a-InGaZnO4 cooled at a rate of 3 × 10¹² K/s, In atom (neighbours O at 2.05, 2.11, 2.13, 2.17, 2.42 and 2.43 Å; nearest metal Ga at 3.10 Å; 5.82 Å from the defect) at an O vacancy holding one H (charge 0; as H on metal; the missing O was bonded to 2 In, 1 Ga and 1 Zn; nearest metals Zn at 1.9 Å, Ga at 1.9 Å, In at 2.0 Å, In at 2.4 Å and Zn at 3.2 Å) by DFT-r2SCAN (remark: a learned potential made the glass; it may ionize in a larger cell; this form is never the stable one in HSE06) -> net s spin on the atom (in its PAW sphere) 0.003 electrons, net p spin on the atom (in its PAW sphere) 0.002 electrons, net d spin on the atom (in its PAW sphere) 0.001 electrons
amorphous In-Zn-O with In:Zn = 1:2, In atom (neighbours O at 2.04, 2.11, 2.16 and 2.29 Å; nearest metal Zn at 2.83 Å; 2.13 Å from the defect) with the most spin in its sphere at an O vacancy (charge +1; the missing O was bonded to 4 In; nearest metals In at 1.9 Å, In at 2.1 Å, In at 2.5 Å, Zn at 2.9 Å and In at 2.9 Å) by DFT-r2SCAN (remark: a learned potential made the glass; it may ionize in a larger cell; this form is never the stable one in HSE06) -> net s spin on the atom (in its PAW sphere) 0.061 electrons, net p spin on the atom (in its PAW sphere) 0.050 electrons, net d spin on the atom (in its PAW sphere) 0.008 electrons